Calculated properties

| Compound | Space group | System | Theory | Remark | Result |
|---|---|---|---|---|---|
| Ir₂Mg₃Rh | P4/mmm, #123 | on the lattice of RhNi2Mg3 | r2SCAN | - | ⟨dNN⟩ 2.632 Å; mean bond length between the Ir site and its 14 nearest neighbours 2.811 Å |
| AgZr3 | I4/mmm | on the lattice of MgZr3 | r2SCAN | - | ⟨dNN⟩ 3.138 Å; mean bond length between the Ag site and its 12 nearest neighbours 3.170 Å |
| L21 Co₂MnTi | - | on the lattice of MnCo2Sn | r2SCAN | doubtful | ⟨dNN⟩ 2.577 Å; mean bond length between the Ti site and its 8 nearest neighbours 2.577 Å |
| O₃S | P2₁/c, #14 | +2.25% biaxial strain in the (001) plane, other dimensions held | r2SCAN+D3(BJ) | - | ⟨dNN⟩ 1.464 Å; shortest O–neighbor distance in the first coordination shell 1.408 Å; longest O–X distance (X = first-shell neighbor) 1.634 Å |
| TiCr5 | C2/m | -2.4% biaxial strain in the (010) plane, other dimensions held | r2SCAN | - | ⟨dNN⟩ 2.424 Å; shortest Ti–neighbor distance in the first coordination shell 2.432 Å; longest Ti–X distance (X = first-shell neighbor) 2.818 Å |
| BaO₂Zn | Cmcm, #63 | +3% biaxial strain in the (010) plane, other dimensions held | r2SCAN | - | ⟨dNN⟩ 2.209 Å; shortest O–neighbor distance in the first coordination shell 1.995 Å; longest O–X distance (X = first-shell neighbor) 2.048 Å |
| ordered TiTaSi₀.₂₅Ge₀.₇₅ | Amm2, #38 | +2.4% biaxial strain in the (100) plane, other dimensions held | PBEsol | - | ⟨dNN⟩ 2.659 Å; shortest Ge–neighbor distance in the first coordination shell 2.659 Å; longest Ge–X distance (X = first-shell neighbor) 2.800 Å |
| Br₆Rb₃Y | R-3, #148 | on the lattice of Rb3ScBr6 | r2SCAN | - | ⟨dNN⟩ 2.948 Å; mean bond length between the Y site and its 6 nearest neighbours 2.779 Å |
| Ga₄HgP₄Se | R3m, #160 | on the lattice of HgGa4As4Se | r2SCAN | - | ⟨dNN⟩ 2.449 Å; mean bond length between the P site and its 4 nearest neighbours 2.459 Å |
| anti-ThCr2Si2-type BiLa₂O₂ | - | +1.12% shear strain between [001] and [100] | r2SCAN | - | ⟨dNN⟩ 2.637 Å; shortest O–neighbor distance in the first coordination shell 2.372 Å; longest O–X distance (X = first-shell neighbor) 2.374 Å |
| ordered BeSe₀.₅Te₀.₅ | I-42d, #122 | +2.25% biaxial strain in the (100) plane, other dimensions held | r2SCAN | - | ⟨dNN⟩ 2.337 Å; shortest Te–neighbor distance in the first coordination shell 2.465 Å; longest Te–X distance (X = first-shell neighbor) 2.469 Å |
| BaNiSn3 | I4mm | on the lattice of SrNiSn3 | r2SCAN | - | ⟨dNN⟩ 2.729 Å; mean bond length between the Ba site and its 17 nearest neighbours 3.619 Å |